First-principles data

crystal, symmetry, case, theory, remark, result
Ir2Nb (001) surface, No. 141, 6.0 Å film, PBEsol+DMFT, -, largest lasting moment of a d shell in the paramagnet 0.119 μB; largest instantaneous moment of a d shell 1.715 μB; mass enhancement of the quasiparticles 1.039
Ti2Hf2N3, No. 2, -, HSEsol, -, density of states within about 0.4 eV of the Fermi level 0.334 states/eV per atom
η-Sn4Au (010) surface, No. 68, 11.7 Å film, DFT-r2SCAN, doubtful, density of states within about 0.2 eV of the Fermi level 0.449 states/eV per atom
Ga5Al2P7, Cm, "neutral Ga-on-P antisite (site 4 of 7), 42-atom cell", DFT-r2SCAN, -, mean outward shift of the defect site's first shell of neighbours 0.086 Å; largest shift of a host atom 0.120 Å
AlAu2Ca, No. 62, "zinc on the aluminum site (ZnAl), 1 in 8", DFT (LDA), doubtful: it includes the strain energy of another functional's geometry, substitution energy 0.62 eV
GaInB2As4, No. 1, "neutral gallium on the arsenic site (GaAs) (next to 3 B), 32-atom cell, from the pure elements", r2SCAN+D3(BJ)-ATM, -, formation energy 1.44 eV
Fe4Co3NiB4, Amm2, "Ru substituting for Fe (site 2 of 3), 1 in 12", HISS, doubtful: the cell isn't fully relaxed, density of states within about 0.4 eV of the Fermi level 0.216 states/eV per atom; spin polarisation near the Fermi level 0.51 %; net spin moment of the cell 47.75 μB; largest spin moment on one atom 3.151 μB
TaMoAs4, P2/m, -, MACE-MPA-0 (machine-learned potential), -, shear modulus (Hill average) 85.85 GPa; Young's modulus (Hill average) 216.2 GPa; highest zone-centre vibration of the computed cell 255.4 cm⁻¹; Poisson's ratio (Hill average) 0.259; longitudinal speed of sound in a polycrystal 5.407 km/s; transverse speed of sound in a polycrystal 3.082 km/s
Hf3ZrS7Se, Pm, "neutral S vacancy (site 1 of 7), 24-atom cell", HSE06+D3(BJ), -, largest spin moment on one atom 0.049 μB
TaSnPt2Se8, Pm, "neutral Ta interstitial, 24-atom cell", rev-vdW-DF2, -, density of states within about 0.4 eV of the Fermi level 0.372 states/eV per atom
Zn3Ni2PtZr3 (10-10) surface, No. 189, 12.0 Å film, DFT-HSE06, -, density of states within about 0.2 eV of the Fermi level 0.550 states/eV per atom
ZnMg3Ca (010) surface, No. 11, 8.5 Å film, r2SCAN+D3(BJ), -, work function 3.37 eV